DFT results

compound & space group & case & functional & remark & result \\
\hline
Sr9In2As6Te3 & Pmmn & - & DFT-HSE06 & - & computed band gap 1.0 eV \\
germanium(II) selenide & R-3m & neutral point defect V_Se & r2SCAN+D4 & - & change of the net moment by a vacancy 0.00 μB \\
K2La2S3 & R-3m & - & r2SCAN+rVV10 & - & energy of formation -1.9 eV/atom \\
MnW7O24 & P-1 & - & r2SCAN+U & - & volume 13 Å³/atom \\
W24N47Cl & C2 & - & r2SCANh & - & energy of formation -0.2 eV/atom \\
Hg2Al2S5 & C2 & (110) surface & DFT-r2SCAN & - & surface energy 0.5 J/m2 \\
Sr5NiPd2Zn2 & Pnma & (010) surface, no spin & DFT-r2SCAN & - & surface energy 0.7 J/m2 \\
V2InC & P63/mmc & - & DFT-r2SCAN & - & computed band gap 0.0 eV \\
Pd2GeIrTe2 & Pnma & - & DFT-r2SCAN & - & net moment 0.0 μB/atom \\
hafnium diantimonide & I4/mcm & (111) slab & r2SCAN+rVV10 & - & work function 4.6 eV \\
Cu2BeSiTe4 & Pc & point defect H_i & r2SCAN+rVV10, against HSE06's band edges & - & defect's donor level, below the conduction-band bottom 1.05 eV; defect's acceptor level, above the valence-band top 0.26 eV; defect's deepest level, from the nearer band edge 0.26 eV; formation energy of interstitial H⁺ at the valence-band top 1.56 eV \\
SrCu2Si2 & I4/mmm & - & DFT-r2SCAN & - & net moment 0.0 μB/atom \\
GeSi2O6 & Pnma & - & DFT-HSE06 & - & computed band gap 6.0 eV \\
Cu2SnTe3 & Imm2 & (101) slab & r2SCAN+rVV10 & - & surface energy 0.4 J/m2 \\
Ti2CSe2 & P-3m1 & - & DFT-r2SCAN & - & energy of formation -1.1 eV/atom \\
CaGe2As2 & R-3m & - & a learned potential, on slabs that it relaxed and DFT didn't & - & mean surface energy of the equilibrium shape, from slabs that a learned potential relaxed and DFT didn't 0.52 J/m²; share of the equilibrium shape on its main form of face, from slabs that a learned potential relaxed and DFT didn't 43 %; flatness of the equilibrium shape, from slabs that a learned potential relaxed and DFT didn't 1.23; elongation of the equilibrium shape, from slabs that a learned potential relaxed and DFT didn't 1; sphericity of the equilibrium shape, from slabs that a learned potential relaxed and DFT didn't 0.88 \\
Sc3SnB5 & P-6m2 & - & DFT-PBEsol & - & density 4.73 g/cm³; energy above competing phases 37 meV/atom; states at Fermi level 0.38 per eV per atom \\
Fe7Al3B8 & P6/mmm & - & DFT-r2SCAN & - & net moment 0.6 μB/atom \\
Si2(CN2)N2 & P42/m & (120) slab & DFT-r2SCAN & may be polar & surface energy 1.1 J/m2 \\
Si3SbAs2 & C2/m & - & DFT-HSE06 & - & computed least direct gap 1.55 eV; computed band gap with spin-orbit coupling 1.46 eV \\
zinc chromate(VI) & Cmcm & - & r2SCAN+rVV10 & - & volume 12 Å³/atom \\
yttrium oxyborate & Pnma & ion: Cu, by: interstitial, directions: 1 & HSE06 (on a learned potential's structures, which DFT didn't relax again where its forces were small, with any size correction from that potential's own relaxations, and in HSE06's lattice) & - & migration barrier for interstitial Cu along the easiest path, by HSE06 1.78 eV \\
TaW2Ge & P4/nmm & - & DFT-PBEsol & - & volume 16 Å³/atom \\
MgNb2Se4 & Pbcn & (100) slab & DFT-r2SCAN & - & surface energy 0.7 J/m2 \\